Calculated properties

SCAN predicts that MgCoPtSi2 (C2/m) (superlattice with 1/1 periodicity) has a near-Fermi-level density of states (DOS, window half-width ≈ 0.4 eV) of 0.467 states/eV per atom.
r²SCAN predicts that BaCaAg (Cmcm) has a near-Fermi-level density of states (DOS, window half-width ≈ 0.4 eV) of 0.906 states/eV per atom.
TM gives ordered Mg0.5Zn1.5CoSn0.5Si0.5 (P3m1) (superlattice with 2/2 periodicity) a near-Fermi-level density of states (DOS, window half-width ≈ 0.4 eV) of 0.400 states/eV per atom.
r²SCAN gives NbMo5 (C2/m) a near-Fermi-level density of states (DOS, window half-width ≈ 0.4 eV) of 0.517 states/eV per atom.
r²SCAN gives Au3CuIn (P3m1) a near-Fermi-level density of states (DOS, window half-width ≈ 0.4 eV) of 0.328 states/eV per atom.
LAK predicts that A15 Mo3Pt (Pm-3n) has a near-Fermi-level density of states (DOS, window half-width ≈ 0.4 eV) of 0.921 states/eV per atom.
r2SCAN+D4 gives InAu2Bi (Amm2) a near-Fermi-level density of states (DOS, window half-width ≈ 0.4 eV) of 0.373 states/eV per atom.
HISS gives MgZrCo4 (F-43m) (remark: doubtful: the run may have ended in a false, metastable or unconverged electronic or spin state) a near-Fermi-level density of states (DOS, window half-width ≈ 0.4 eV) of 0.486 states/eV per atom, a spin polarization P close to the Fermi level of -42.96 % and a highest spin magnetic moment among all atomic sites of 1.455 μ_B.
r²SCAN gives Ti3Mn3O (P31m) (superlattice with 1/1 periodicity) a near-Fermi-level density of states (DOS, window half-width ≈ 0.4 eV) of 0.646 states/eV per atom, a spin polarization P close to the Fermi level of -5.11 % and a highest spin magnetic moment among all atomic sites of 3.371 μ_B.
PBEsol predicts that Au3GaTe2Se2 (Fmm2) (superlattice with 1/1 periodicity) has a near-Fermi-level density of states (DOS, window half-width ≈ 0.4 eV) of 0.453 states/eV per atom.
LDA predicts that SrCaIr2O6 (Amm2) (1 + 1 superlattice) has a near-Fermi-level density of states (DOS, window half-width ≈ 0.4 eV) of 0.495 states/eV per atom.
LDA predicts that AuZn2 (Fm-3m) has a near-Fermi-level density of states (DOS, window half-width ≈ 0.4 eV) of 0.354 states/eV per atom.